HSE12s run on SnCuAgY [F-43m, cubic] finished: N(E) within ~0.2 eV of E_F = 0.249 states/eV per atom
GGA-PBEsol run on L12 Rh₃V finished: N(E) within ~0.2 eV of E_F = 0.588 states/eV per atom, average band velocity magnitude at E_F = 4.902 10⁵ m/s
MS2 run on gamma-Nb₄N₃ finished: N(E) within ~0.2 eV of E_F = 0.385 states/eV per atom
GGA-PBEsol run on AlZr₃O [Cmcm, orthorhombic] finished: N(E) within ~0.2 eV of E_F = 0.568 states/eV per atom, Hill shear modulus = 74.15 GPa, Hill-averaged Young's modulus = 190.4 GPa, polycrystalline Poisson's ratio ν (Hill average) = 0.284, v_L (polycrystal) = 6.271 km/s, speed of sound (shear waves, polycrystal) = 3.447 km/s
r²SCAN run on GeSn5C2 [Pm] (remark: doubtful: the k-mesh, or the interpolation on it, may be too coarse) finished: N(E) within ~0.2 eV of E_F = 0.411 states/eV per atom
HSE run on In₂Cr₅Ti [P-4m2, tetragonal] finished: N(E) within ~0.2 eV of E_F = 0.419 states/eV per atom
TPSS run on Re₇V [P4/mmm, tetragonal] finished: N(E) within ~0.2 eV of E_F = 0.902 states/eV per atom
r²SCAN run on tetragonal CuSrO₂, -0.75% uniaxial strain parallel to [001] finished: N(E) within ~0.2 eV of E_F = 0.175 states/eV per atom, average band velocity magnitude at E_F = 6.883 10⁵ m/s, strain energy = 0.394 meV atom⁻¹, tension-positive uniaxial stress = -1.268 GPa
r²SCAN run on Fe₂HfYCGe₂ [Cm, monoclinic], 2.5 GPa finished: N(E) within ~0.2 eV of E_F = 0.455 states/eV per atom
AM05 run on AsAl3N3Sb [Cm], on the lattice of InAl3N3Sb finished: N(E) within ~0.2 eV of E_F = 0.115 states/eV per atom
BLYP run on Mo₄W₂NbTa₂ [C2/m, monoclinic] finished: N(E) within ~0.2 eV of E_F = 0.474 states/eV per atom
HSE run on CoRh₂Ta [Ama2, orthorhombic] finished: N(E) within ~0.2 eV of E_F = 0.487 states/eV per atom
PBEsol+SOC run on TiFe3Al2 [P4/mmm] finished: N(E) within ~0.2 eV of E_F = 0.986 states/eV per atom, highest spin moment of any atom = 0.932 μB, maximum absolute local orbital moment = 0.052 μB
HSE run on MnBiO3 [Pm-3m] finished: N(E) within ~0.2 eV of E_F = 0.106 states/eV per atom, spin polarisation in the vicinity of the Fermi level = 64.07 %, highest spin moment of any atom = 3.573 μB [lab value: MnBiO3 (monoclinic perovskite, C2): ordered moment = 3.2 μB (for Mn, 20 K, neutron powder diffraction)]
OFR2 run on CdLiRb₂F₆ [Fm-3m, cubic], biaxially strained by -0.5% in the (001) plane finished: N(E) within ~0.2 eV of E_F = 0.737 states/eV per atom
GGA-PBEsol run on Cu₂ZrSi [P6₃/mmc, hexagonal] finished: N(E) within ~0.2 eV of E_F = 0.177 states/eV per atom
BEEF-vdW run on RuNb [Pm-3m, cubic], constrained to the VRu lattice finished: N(E) within ~0.2 eV of E_F = 1.267 states/eV per atom, average band velocity magnitude at E_F = 3.925 10⁵ m/s, C11 = 342.2 GPa, C12 = 478.6 GPa, C44 = 131.6 GPa
HSE run on CdLaAu2Zn2 [P-3m1], +2.25% uniaxial strain along [11-20], other dimensions held finished: N(E) within ~0.2 eV of E_F = 0.444 states/eV per atom, strain energy = 4.482 meV atom⁻¹, tension-positive uniaxial stress = 2.865 GPa
GGA-PBEsol run on Nb2Ir5Al [Pmmm] finished: N(E) within ~0.2 eV of E_F = 0.372 states/eV per atom
WC run on Ti2CoMg [F-43m], on the lattice of Mn2CoMg finished: N(E) within ~0.2 eV of E_F = 1.069 states/eV per atom, average band velocity magnitude at E_F = 2.005 10⁵ m/s, spin polarisation in the vicinity of the Fermi level = 72.47 %, highest spin moment of any atom = 0.700 μB
HSE run on Pt₃Fe₂Mn₅ [P4/mmm, tetragonal], constrained to the Mn₅Fe₂Ni₃ lattice finished: N(E) within ~0.2 eV of E_F = 0.252 states/eV per atom, spin polarisation in the vicinity of the Fermi level = 91.63 %, highest spin moment of any atom = 4.073 μB
TM run on ordered CdSe₀.₅Te₀.₅ [P4/nmm, tetragonal], +3% uniaxial strain parallel to [100] finished: N(E) within ~0.2 eV of E_F = 0.271 states/eV per atom
vdW-DF3-opt1 run on PbZr₂La [Cmcm, orthorhombic] finished: N(E) within ~0.2 eV of E_F = 1.133 states/eV per atom
r²SCAN+rVV10 run on cubic RuCaO₃ finished: N(E) within ~0.2 eV of E_F = 0.222 states/eV per atom, spin polarisation in the vicinity of the Fermi level = -73.66 %, highest spin moment of any atom = 1.265 μB